Computed values

1. lithium osmate (LiOsO3) (space group R-3c), (11-20) surface, slab thickness = 7.6 Å: DFT (PBEsol) mean distance to the nearest neighbour 1.861 Å, distance between the film's outermost nuclei 7.573 Å, shortest distance between two atoms 1.751 Å